DFT results

formula & symmetry & system & theory & remark & highest Γ-point phonon frequency [cm^-1] \\
\hline
zinc blende cobalt mononitride & - & - & PBEsol & without LO-TO splitting & 644 \\
Zr2CdN & Cmcm & - & HSE06 & without LO-TO splitting & 536 \\
strontium arsenide & P3̄m1 & - & PBEsol & without LO-TO splitting & 160 \\
Sr₂MgSe₃ & Immm & - & PET-MAD-S 1.6 (machine-learned potential) & without LO-TO splitting & 214 \\
ZrNbAs & I4/mmm & - & PBEsol & without LO-TO splitting & 283 \\
Ga₂AsSb & Cm & uniaxial [100] strain of +1.5% & r²SCAN & without LO-TO splitting & 250 \\
MnMgC₂O₆ & R3̄ & - & PET-OMat-S (machine-learned potential) & without LO-TO splitting & 1404 \\
ZrHfNbN₃ & P3m1 & - & HSE03 & without LO-TO splitting & 552 \\
SnH3Cl & Cmc21 & at 4 GPa & rVV10 & without LO-TO splitting & 1993 \\
In₂Ni₂Te & P6̄m2 & - & PBEsol & without LO-TO splitting & 290 \\
RbMgAgTe₂ & I4̄m2 & uniaxial [001] strain of +0.5% & r²SCAN & without LO-TO splitting & 251 \\
Ta2NbTi3C3 & P3m1 & - & PET-OMat-S (machine-learned potential) & without LO-TO splitting & 613 \\